Compound & Space group & System & Method & Remark & Result \\
\hline
Pt2Sn3 & P63/mmc & dilute Mn solute & r²SCAN & it replaces Sn & enthalpy of solution at saturation 0.17 eV; solute-induced volume change -6.6 Å³ per solute atom; magnetic moment of the solute atom 4.3 μ_B \\
LaPdSb & P63/mmc & (0001) slab, outermost layer a half layer of La, subsurface PdSb & r2SCAN+rVV10 & - & tensile surface stress τ averaged over in-plane directions 0.0 N/m \\
In2AsP & P-4m2 & Sn on In's site, in the growth that favours it most & r2SCAN+rVV10 with HSE06 band edges & - & defect formation enthalpy with the Fermi energy at midgap -0.14 eV \\
SrGa2O4 (strontium gallate) & P21 & oxygen self-interstitial (O(i)), in the growth regime where the defect forms most readily & r2SCAN with HSE06 band edges & - & defect formation enthalpy with the Fermi energy at midgap 2.15 eV \\
CsOH·2H2O & Pca21 & chlorine-for-oxygen substitution (Cl(O)), under growth conditions most conducive to the defect, on the 4a site at (0.2, 0.19, 0.69) & r2SCAN with HSE06 band edges & - & defect formation enthalpy with the Fermi energy at midgap 0.81 eV \\
Ta2Pd3Se8 & Pbam & interstitial hydrogen atom (H(i)) & DD-RSH-CAM & - & (+/0) charge transition level above the VBM 0.92 eV; (+/0) charge transition level below the CBM 0.33 eV; (0/-) charge transition level above the VBM 1.01 eV; (0/-) charge transition level below the CBM 0.24 eV \\
L10 NiPt & P4/mmm & (101) surface, ending in NiPt over NiPt & r²SCAN & - & tensile surface stress τ averaged over in-plane directions 2.3 N/m \\
SmRhSn & P-62m & dilute solid solution of manganese & r²SCAN & it replaces Sn; with a chemical potential of -1.19 eV for the replaced atom & heat of solution with respect to the pure elemental solute 0.07 eV \\
BaNi2Si & Pmmn & (010) surface, ending in Ni over BaSi & r²SCAN & - & surface energy 1.3 J m⁻² \\
BiInS3 & Pnma & lead-for-bismuth substitution (Pb(Bi)), in the growth regime where the defect forms most readily & r2SCAN+rVV10 with HSE06 band edges & further charges may be stable & defect formation enthalpy with the Fermi energy at midgap 0.41 eV \\
m-hafnium(IV) oxide & - & sulfur-for-oxygen substitution paired with an interstitial hydrogen atom (S(O)–H(i)) & r²SCAN & a level of S_O–H_i may be missing & (3+/+) charge transition level above the VBM 1.04 eV; (+/-) charge transition level above the VBM 3.25 eV \\
LaAgIn5 & P4/mmm & (001) surface, ending in half a plane of Ag over 2 In & r²SCAN & - & tensile surface stress τ averaged over in-plane directions 1.0 N/m \\
α-aluminum(III) oxide & - & silicon-for-aluminum substitution paired with a titanium-for-aluminum substitution (Si(Al)–Ti(Al)) & HSE06 & - & defect magnetic moment μ in the q = +2 state 0 μ_B; defect magnetic moment μ in the q = +1 state 1 μ_B; defect magnetic moment μ in the q = 0 state 2 μ_B; defect magnetic moment μ in the q = -1 state 1 μ_B; defect magnetic moment μ in the q = -2 state 2 μ_B; defect magnetic moment μ in the q = -4 state 2 μ_B \\
Sc3AlO6 & R-3 & (10-11) slab, outermost layer a half layer of Sc, subsurface O and ScO2, from the bulk band edges & r²SCAN & - & IP 6.7 eV \\
Si (elemental silicon) & - & substitutional aluminum dopant paired with an interstitial nickel atom (Al(Si)–Ni(i)) & HSE06 & at or just beyond a band edge in HSE06 & (+/0) charge transition level above the VBM -0.01 eV; (+/0) charge transition level below the CBM 1.15 eV \\
In2AlN3 & Cmc21 & indium vacancy defect (Vac(In)), atomic chemical potentials pinned by the products of host decomposition & r2SCAN with HSE06 band edges & further charges may be stable & defect formation enthalpy with the Fermi energy at midgap 6.16 eV \\